According to r2SCAN with HSE06 band edges, P_As in loellingite FeAs2 (optimal growth conditions for forming the defect) has a defect formation energy ΔH_D,q (q = +2, E_F = E_V) of -0.05 eV, a defect formation energy ΔH_D,q (q = +1, E_F = E_V) of -0.35 eV, a defect formation energy ΔH_D,q (q = 0, E_F = E_V) of 0.20 eV and a defect formation energy ΔH_D,q (q = -1, E_F = E_V) of 1.08 eV.